Task: estimate the SevenNet-0 (machine-learned potential) result for Cu2YMg4 (space group R-3m, #166) (remark: doubtful: it relaxed to a cell whose proportions differ from the given one's by over 8%).
Answer: average volume per atom 20 Å³/atom

Task: estimate the HSE result for a nickel monoboride(110) slab (space group I4_1/amd, #141) (4.1 Å slab).
Answer: calculated bandgap 0.0 eV
When bulk NiB (Cmcm) is measured, the band gap is 0 eV (metallic, no gap).

Q: What does r²SCAN give for a Cu3AgCo3(11-20) slab (space group R3m, #160) (6.4 Å slab)?
A: The density of electronic states g(E) within roughly 0.2 eV on either side of the Fermi level is 0.526 states/eV per atom and the largest on-site spin moment is 2.099 μ_B.

Task: estimate the SCAN+rVV10 result for a neutral C vacancy defect in SnSi10C (space group Pm, #6) (48-atom simulation cell) (remark: doubtful).
Answer: total magnetic moment per cell 0.250 μ_B and largest on-site spin moment 0.035 μ_B

Task: estimate the PET-OMat-S (machine-learned potential) result for Ir2TiZr5 (space group P-4m2, #115).
Answer: frequency of the highest optical mode at Γ in the computed cell 279.9 cm⁻¹

Task: estimate the optB88-vdW result for Ca2Pt4CuGe3 (space group P-4m2).
Answer: density of electronic states g(E) within roughly 0.4 eV on either side of the Fermi level 0.490 states/eV per atom

Task: estimate the HSE result for Ga substituting for Cu in a sheet of Cu2CrSe4 (1 in 8).
Answer: calculated widest band gap in the vicinity of the Fermi level 0.714 eV, calculated occupied-unoccupied gap 0.714 eV, total magnetic moment per cell 2 μ_B and largest on-site spin moment 2.071 μ_B

Task: estimate the GGA-PBEsol result for V2Ti4C3N3 (space group P3m1, #156).
Answer: bulk modulus K 301 GPa

Task: estimate the BLYP result for the (0001) surface of Nb2Co3Zn2 (space group R-3m) (19.0 Å film).
Answer: net magnetization 0.1 Bohr magnetons per atom

Task: estimate the SCAN+rVV10 result for a neutral native K interstitial in Cu3KSe2 (space group C2/m, #12) (supercell size: 36 atoms, reference: pure elements) (remark: doubtful: it includes the strain energy of another functional's geometry).
Answer: formation enthalpy 1.5 eV

Task: estimate the SevenNet-0 (machine-learned potential) result for TiHf3P4 (space group P3m1, #156) (remark: without LO-TO splitting).
Answer: ω_max(Γ) 325 cm⁻¹

Task: estimate the r²SCAN result for a Sb-on-vanadium substitution (4-fold site) in VSc2O5 (space group I-4, #82) (1/5 substitution) (remark: doubtful).
Answer: substitution energy 4.5 eV

Q: What does GGA-PBEsol give for a Rb4FrH5(100) slab (space group Immm, #71) (4.2 Å slab)?
A: The surface formation energy is 0.2 J m-2.

Q: What does r²SCAN give for a Rh-on-Sr substitution (4-fold site) in strontium hafnium oxide (space group Cmcm, #63) (1/8 substitution)?
A: The total magnetic moment per cell is 3 μ_B and the largest on-site spin moment is 2.210 μ_B.

Task: estimate the r²SCAN result for GaCoRuMn (space group F-43m, #216).
Answer: formation energy per atom -0.2 eV per atom

Task: estimate the r²SCAN result for GaHf3C (space group Cmcm, #63).
Answer: density of electronic states g(E) within roughly 0.4 eV on either side of the Fermi level 0.486 states/eV per atom